[r2SCAN+rVV10 with HSE06 band edges] rhombohedral MoS₂(0001)/trigonal Si₃N₄(101̄0): valence band offset of MoS₂ with respect to Si₃N₄ = 0.0167 eV, conduction band offset of MoS₂ with respect to Si₃N₄ = -4.72 eV
[r2SCAN+rVV10 with HSE06 band edges] trigonal BaMg₂Bi₂(0001)/trigonal SnSe₂(0001): valence band offset of BaMg₂Bi₂ with respect to SnSe₂ = 1.43 eV, conduction band offset of BaMg₂Bi₂ with respect to SnSe₂ = 0.736 eV
[r2SCAN+rVV10 with HSE06 band edges] rhombohedral Al₂O₃(0001)/rhombohedral MoS₂(0001): valence band offset of Al₂O₃ with respect to MoS₂ = -1.64 eV, conduction band offset of Al₂O₃ with respect to MoS₂ = 5.14 eV
[r2SCAN+rVV10 with HSE06 band edges] hexagonal AlN(112̄0)/orthorhombic Na₂PtO₂(001), fit 3: valence band offset of AlN with respect to Na₂PtO₂ = -0.651 eV, conduction band offset of AlN with respect to Na₂PtO₂ = 1.80 eV
[r2SCAN+rVV10 with HSE06 band edges] R-3c ZnCO3(10-14) on I-42d CuBS2(110): valence band offset of ZnCO₃ with respect to CuBS₂ = -2.59 eV, conduction band offset of ZnCO₃ with respect to CuBS₂ = 0.511 eV
[r2SCAN+rVV10 with HSE06 band edges] L-Mg₂NF(001)/β-YSF(101̄0): valence band offset of Mg₂NF with respect to YSF = 0.984 eV, conduction band offset of Mg₂NF with respect to YSF = 1.12 eV
[r2SCAN+rVV10 with HSE06 band edges] cubic AlP(100)/cubic Cu₃NbS₄(100), fit 2: valence band offset of AlP with respect to Cu₃NbS₄ = 1.32 eV, conduction band offset of AlP with respect to Cu₃NbS₄ = 1.01 eV
[r2SCAN+rVV10 with HSE06 band edges] α-Ge₃N₄(101̄0)/hexagonal InN(112̄0): valence band offset of Ge₃N₄ with respect to InN = -0.485 eV, conduction band offset of Ge₃N₄ with respect to InN = 2.65 eV
[r2SCAN+rVV10 with HSE06 band edges] Pm-3m KTaO3(110) on P42/mnm SnO2(100): valence band offset of KTaO₃ with respect to SnO₂ = 0.410 eV, conduction band offset of KTaO₃ with respect to SnO₂ = 0.987 eV
[r2SCAN+rVV10 with HSE06 band edges] spinel ZnAl₂S₄(110)/tetragonal BaTiO₃(110): valence band offset of ZnAl₂S₄ with respect to BaTiO₃ = 0.716 eV, conduction band offset of ZnAl₂S₄ with respect to BaTiO₃ = 0.844 eV
[r2SCAN+rVV10 with HSE06 band edges] hexagonal InGaO₃(101̄0)/orthorhombic BaZnOS(110): valence band offset of InGaO₃ with respect to BaZnOS = -1.52 eV, conduction band offset of InGaO₃ with respect to BaZnOS = -1.61 eV
[r2SCAN+rVV10 with HSE06 band edges] cuprite Cu₂O(110)/chalcopyrite ZnSnSb₂(100): valence band offset of Cu₂O with respect to ZnSnSb₂ = -0.692 eV, conduction band offset of Cu₂O with respect to ZnSnSb₂ = 0.898 eV
[r2SCAN+rVV10 with HSE06 band edges] hexagonal perovskite Ba₅Ta₄O₁₅(0001)/hexagonal GaN(112̄0): valence band offset of Ba₅Ta₄O₁₅ with respect to GaN = -1.66 eV, conduction band offset of Ba₅Ta₄O₁₅ with respect to GaN = -0.507 eV
[r2SCAN+rVV10 with HSE06 band edges] monoclinic Cu₂SiSe₃(010)/rhombohedral TiNb₃O₆(101̄1): valence band offset of Cu₂SiSe₃ with respect to TiNb₃O₆ = 0.421 eV, conduction band offset of Cu₂SiSe₃ with respect to TiNb₃O₆ = 0.486 eV
[r2SCAN+rVV10 with HSE06 band edges] monoclinic ScAl₃N₄(010) [wurtzite (11-20)]/ferroelectric orthorhombic ZrO₂(210): valence band offset of ScAl₃N₄ with respect to ZrO₂ = 1.49 eV, conduction band offset of ScAl₃N₄ with respect to ZrO₂ = 1.03 eV
[r2SCAN+rVV10 with HSE06 band edges] cubic GaP(111)B/rhombohedral BiI₃(0001): valence band offset of GaP with respect to BiI₃ = 2.20 eV, conduction band offset of GaP with respect to BiI₃ = 2.41 eV
[r2SCAN+rVV10 with HSE06 band edges] cubic RbF(100)/cubic Ge(110), fit 3: valence band offset of RbF with respect to Ge = -4.56 eV, conduction band offset of RbF with respect to Ge = 2.51 eV
[r2SCAN+rVV10 with HSE06 band edges] hexagonal AlN(0001)B/SiC(111)A [F4̄3m], fit 2: valence band offset of AlN with respect to SiC = -2.38 eV, conduction band offset of AlN with respect to SiC = 1.04 eV; vs experiment: the interface of AlN with SiC: valence band offset 1.4 eV (in size, (0001) face); the interface of AlN with SiC (4H): conduction band offset 1.7 eV (AlN's edge is the higher)
[r2SCAN+rVV10 with HSE06 band edges] Fm-3m Mg2Si(111) on R-3m Sb2Te3(0001): valence band offset of Mg₂Si with respect to Sb₂Te₃ = 0.556 eV, conduction band offset of Mg₂Si with respect to Sb₂Te₃ = 0.882 eV
[r2SCAN+rVV10 with HSE06 band edges] rhombohedral Al₂O₃(0001)/triclinic In₄Sn₃O₁₂(001): valence band offset of Al₂O₃ with respect to In₄Sn₃O₁₂ = 1.63 eV, conduction band offset of Al₂O₃ with respect to In₄Sn₃O₁₂ = 7.05 eV
[r2SCAN+rVV10 with HSE06 band edges] tetragonal InGaAs₂(112) [zincblende (110)]/cubic BaSnO₃(110), fit 3: valence band offset of InGaAs₂ with respect to BaSnO₃ = 3.14 eV, conduction band offset of InGaAs₂ with respect to BaSnO₃ = 1.12 eV
[r2SCAN+rVV10 with HSE06 band edges] cubic Na₂S(111)/rhombohedral Al₄C₃(0001): valence band offset of Na₂S with respect to Al₄C₃ = -0.610 eV, conduction band offset of Na₂S with respect to Al₄C₃ = 0.833 eV
[r2SCAN+rVV10 with HSE06 band edges] cubic K₂O(110)/cubic HfPdSn(110): valence band offset of K₂O with respect to HfPdSn = -3.20 eV, conduction band offset of K₂O with respect to HfPdSn = -0.568 eV
[r2SCAN+rVV10 with HSE06 band edges] tetragonal Ga₂AsP(100) [zincblende (110)]/cubic Ag₂O(110): valence band offset of Ga₂AsP with respect to Ag₂O = 0.796 eV, conduction band offset of Ga₂AsP with respect to Ag₂O = 1.52 eV
[r2SCAN+rVV10 with HSE06 band edges] tetragonal Bi₂O₂Se(112)/rock-salt LiF(100): valence band offset of Bi₂O₂Se with respect to LiF = 4.39 eV, conduction band offset of Bi₂O₂Se with respect to LiF = -6.51 eV
[r2SCAN+rVV10 with HSE06 band edges] R-3c Al2O3(0001) on P-3m1 TiS2(0001): valence band offset of Al₂O₃ with respect to TiS₂ = -0.843 eV, conduction band offset of Al₂O₃ with respect to TiS₂ = 6.74 eV
[r2SCAN+rVV10 with HSE06 band edges] trigonal AlPO₄(0001)/rhombohedral Al₂O₃(0001): valence band offset of AlPO₄ with respect to Al₂O₃ = -0.932 eV, conduction band offset of AlPO₄ with respect to Al₂O₃ = -1.29 eV
[r2SCAN+rVV10 with HSE06 band edges] cubic Ar(110)/hexagonal ZnO(112̄0): valence band offset of Ar with respect to ZnO = -4.44 eV, conduction band offset of Ar with respect to ZnO = 3.45 eV
[r2SCAN+rVV10 with HSE06 band edges] rhombohedral Ba₂NF(101̄4)/cubic InP(100), fit 2: valence band offset of Ba₂NF with respect to InP = 0.0170 eV, conduction band offset of Ba₂NF with respect to InP = 0.474 eV
[r2SCAN+rVV10 with HSE06 band edges] cubic PbTiO₃(110)/β-Ag₂MoO₄(110): valence band offset of PbTiO₃ with respect to Ag₂MoO₄ = 0.268 eV, conduction band offset of PbTiO₃ with respect to Ag₂MoO₄ = -0.520 eV
[r2SCAN+rVV10 with HSE06 band edges] P63/mmc InSe(0001) on R-3m Ge4As2Te7(0001): valence band offset of InSe with respect to Ge₄As₂Te₇ = -1.11 eV
[r2SCAN+rVV10 with HSE06 band edges] orthorhombic Sr₃Sn₂O₇(100)/cubic InP(100): valence band offset of Sr₃Sn₂O₇ with respect to InP = -2.25 eV, conduction band offset of Sr₃Sn₂O₇ with respect to InP = 0.497 eV